Computed values

Measurements on Rb3Sb2Br9 (P-3m1) find an optical gap of 2.48 eV. With DFT (r2SCAN), we obtain for Rb₃Sb₂Br₉ (space group P3̄m1) a computed smallest direct gap of 2.07 eV.